Simulation summary

Calculations on Fe4Co3Ni (Cmmm) (-0.75% [010] uniaxial strain) with PBE yield a distance from Ni to its farthest first-shell neighbor of 2.893 angstrom and a mean transverse strain ε_trans of 0.319 %.
With PBE, we obtain for PdNiGe2 (P21/m) (+1% (001) biaxial strain) a distance from Ni to its farthest first-shell neighbor of 2.936 angstrom and a lattice strain Δd/d_0 of the (001) planes of -1.202 %.
Calculations on Mn2Fe2PdNi3 (Pmmm) with PBE yield a distance from Ni to its farthest first-shell neighbor of 2.691 angstrom.
Calculations on Ni5AuSn2 (Amm2) with PBEsol yield a distance from Ni to its farthest first-shell neighbor of 2.784 angstrom.
Calculations on Co2NiCu (Pmm2) (-2.4% (001) biaxial strain) with PBEsol yield a distance from Ni to its farthest first-shell neighbor of 2.489 angstrom and a lattice strain Δd/d_0 of the (001) planes of 2.259 %.
With PBE, we obtain for NiPt3Si4 (Pm) (+3% (100) biaxial strain) a distance from Ni to its farthest first-shell neighbor of 3.014 angstrom and a lattice strain Δd/d_0 of the (100) planes of -2.436 %.
Calculations on Ni3Sn2 (Pnma) (-1% (001) biaxial strain) with PBEsol yield a distance from Ni to its farthest first-shell neighbor of 2.874 angstrom and a lattice strain Δd/d_0 of the (001) planes of 0.868 %.
Calculations on Ni2GeSi (P21/m) (+1% (001) biaxial strain) with PBEsol yield a distance from Ni to its farthest first-shell neighbor of 2.792 angstrom and a lattice strain Δd/d_0 of the (001) planes of -0.971 %.
With PBEsol, we obtain for CoNi4Si10 (C2/m) (+1% (001) biaxial strain) a distance from Ni to its farthest first-shell neighbor of 2.360 angstrom and a lattice strain Δd/d_0 of the (001) planes of -1.011 %.
With PBEsol, we obtain for CoNiSi2 (Pmc21) a distance from Ni to its farthest first-shell neighbor of 2.707 angstrom.
With PBE, we obtain for Ni4GeSi3 (Pm) (+3% biaxial strain in the (001) plane) a distance from Ni to its farthest first-shell neighbor of 2.911 angstrom and a lattice strain Δd/d_0 of the (001) planes of -2.943 %.
With PBE, we obtain for Ni3Sn4 (C2/m) (+0.5% [010] uniaxial strain) a distance from Ni to its farthest first-shell neighbor of 2.777 angstrom and a mean transverse strain ε_trans of -0.169 %.
With PBE, we obtain for MnP-type NiSi (Pnma) (-0.5% biaxial strain in the (100) plane) a distance from Ni to its farthest first-shell neighbor of 2.697 angstrom and a lattice strain Δd/d_0 of the (100) planes of 0.401 %.
Calculations on PtNiSi2 (Pmn21) (-0.75% uniaxial strain along [010]) with PBEsol yield a distance from Ni to its farthest first-shell neighbor of 2.798 angstrom and a mean transverse strain ε_trans of 0.245 %.
Calculations on PdNi7Ge7Si (Pm) (-0.8% (001) biaxial strain) with PBE yield a distance from Ni to its farthest first-shell neighbor of 2.934 angstrom and a lattice strain Δd/d_0 of the (001) planes of 0.884 %.
Calculations on Ti2Ni2GeSi (P21/m) (+0.5% biaxial strain in the (010) plane) with r2SCAN yield a distance from Ni to its farthest first-shell neighbor of 3.009 angstrom and a lattice strain Δd/d_0 of the (010) planes of -0.454 %.
With PBE, we obtain for Ni2Ge (Pnma) (+1.5% biaxial strain in the (010) plane) a distance from Ni to its farthest first-shell neighbor of 2.894 angstrom and a lattice strain Δd/d_0 of the (010) planes of -1.583 %.
With PBE, we obtain for Ru6PdNiSi4 (Pm) (-0.75% (001) biaxial strain) a distance from Ni to its farthest first-shell neighbor of 2.882 angstrom and a lattice strain Δd/d_0 of the (001) planes of 0.831 %.
Calculations on RuCoNi2Si8 (P2/m) (-1.2% (001) biaxial strain) with PBE yield a distance from Ni to its farthest first-shell neighbor of 2.404 angstrom and a lattice strain Δd/d_0 of the (001) planes of 1.260 %.
With PBEsol, we obtain for Pt2Ni2GeSi3 (Pm) (-1.6% (001) biaxial strain) a distance from Ni to its farthest first-shell neighbor of 2.967 angstrom and a lattice strain Δd/d_0 of the (001) planes of 1.815 %.
Calculations on Co2NiSi6 (Immm) (+1% uniaxial strain along [001]) with PBEsol yield a distance from Ni to its farthest first-shell neighbor of 2.338 angstrom and a mean transverse strain ε_trans of -0.289 %.
With PBEsol, we obtain for NiWMo2 (Cmm2) (-0.8% [100] uniaxial strain) a distance from Ni to its farthest first-shell neighbor of 3.193 angstrom and a mean transverse strain ε_trans of 0.324 %.
Calculations on Ni2PAs (C2/m) (+0.8% biaxial strain in the (100) plane) with PBEsol yield a distance from Ni to its farthest first-shell neighbor of 2.644 angstrom and a lattice strain Δd/d_0 of the (100) planes of -0.682 %.
With PBEsol, we obtain for CoPt2Ni (Pmmm) (-1.5% biaxial strain in the (001) plane) a distance from Ni to its farthest first-shell neighbor of 2.700 angstrom and a lattice strain Δd/d_0 of the (001) planes of 1.185 %.